Computed values

When the reaction SiH3Cl(g) → SiH3* + Cl* (dissociative adsorption) at the two atoms of the upper terrace's last dimer (bare Si and bare Si) on otherwise H-covered Si(001)-(2×1) with SB steps (rebonded) (A = 4.73 nm² per surface cell) is calculated with transition-state theory on rev-vdW-DF2//r²SCAN+rVV10 (remark: r2SCAN+rVV10 missed its lab check on barriers), the log10 k (s⁻¹) for barrier crossing from the adsorbed state, 800 °C is 10.8. When the reaction O-H* + AlMe2(OiPr) → O-AlMe(OiPr)* + CH4 (first ligand exchange) on α-cristobalite SiO2(101) with 4.9 single silanols per nm² (1.63 nm² cell) is calculated with transition-state theory on HSE06-D3(BJ)//r²SCAN+rVV10 (remark: r2SCAN+rVV10 missed its lab check on barriers), the log10 k (s⁻¹) for barrier crossing from the adsorbed state, 100 °C is 6.9, the log10 k (s⁻¹) for barrier crossing from the adsorbed state, 200 °C is 8.3, the log10 k (s⁻¹) for barrier crossing from the adsorbed state, 300 °C is 9.2 and the log10 k (s⁻¹) for barrier crossing from the adsorbed state, 400 °C is 9.9. When the reaction H* + H* → H2(g) (recombinative desorption) at the two atoms of one dimer (Si-H and Si-H) on H-passivated Si$_{0.5}$Ge$_{0.5}$(001)-(2×1) strained to the Si lattice constant (−2.0%) (A = 2.36 nm² per surface cell) is calculated with transition-state theory on ωB97M-V//r²SCAN+rVV10 (remark: r2SCAN+rVV10 missed its lab check on barriers; one random arrangement of the alloy), the log₁₀ of the first-order rate constant for barrier crossing at 400 °C, in s⁻¹ is -8.0, the log₁₀ of the first-order rate constant for barrier crossing at 600 °C, in s⁻¹ is -3.0, the log₁₀ of the first-order rate constant for barrier crossing at 800 °C, in s⁻¹ is 0.1 and the log₁₀ of the first-order rate constant for barrier crossing at 1000 °C, in s⁻¹ is 2.2.